Calculated properties

## diamond cubic silicon, Au at a substitutional site next to a H interstitial (Au_Si–H_i), charge 0, Cs symmetry, local vibrational mode: the highest of 2, mainly a stretch of Au-H
HSE06 at r2SCAN's lattice results
remark: the ground state's spin is unsure
vibrational wavenumber in the harmonic approximation using a cell with 64 sites and a single k point: 1564 cm-1

## amorphous SiO2 surface with 4.1 OH groups per nm², band of the C-C stretch of CH3 bonded to C (mixed with the wag of CH2 bonded to C and Si; one mode per cell) at the reacting site after the step O-H* + Si(nPr)Cl3 → O-Si(nPr)Cl2* + HCl, supercell cross-section 1.5 nm²
rev-vdW-DF2 results
remark: such values missed their lab check in r2SCAN+rVV10; one small patch, and a learned potential made the glass; the product may have lower forms
vibrational frequency in the harmonic approximation: 1021 cm-1

## monoclinic HfO2 in P21/c, C on O's site next to C on O's site, charge 0, at a 4-fold site of O and a 3-fold site of O, C1 symmetry, local vibrational mode: the only one, mainly a stretch of C-C
RPBE at r2SCAN's lattice results
remark: its lab check passed, but had no case like this
vibrational frequency in the harmonic approximation: 1310 cm-1

## (0001)-oriented β-Si3N4 with 6.0 NH2 and 6.0 NH surface species per nm², band of the skeletal bend at N bonded to two C and Si (mixed with the skeletal bend at Si bonded to C and three N; one mode per cell) at the reacting site after the step N-H* + SiMe2(NMe2)2 → N-SiMe(NMe2)2* + CH4, supercell cross-section 1.5 nm²
r2SCAN+rVV10 results
remark: such values missed their lab check in r2SCAN+rVV10; the product may have lower forms
vibrational frequency in the harmonic approximation: 348 cm-1
vibrational wavenumber in the harmonic approximation with hydrogen exchanged for deuterium: 305 cm-1

## wurtzite gallium nitride, Sc on the Ga site next to a H interstitial (Sc_Ga–H_i), charge +1, Cs symmetry, local vibrational mode: the 4th highest of 5, mostly of atoms other than the defect's H, in a phonon gap
r2SCAN meta-GGA results
remark: its lab check passed, but had no case like this
vibrational frequency in the harmonic approximation: 507 cm-1
wavenumber ν̃ in the harmonic approximation for ²H on the defect's H site: 496 cm-1
harmonic wavenumber after ¹⁴N → ¹⁵N isotope substitution at an N site 1.02 Å from the defect H atom: 496 cm-1